Within PBEsol, substitutional P on the O site (site 4 of 4) in Y2TaNbO8 (space group C2) (1 in 16) is found to have a theoretical largest spacing between adjacent energy levels near the Fermi level of 0.906 eV and a theoretical highest occupied to lowest unoccupied eigenvalue gap of 0.235 eV.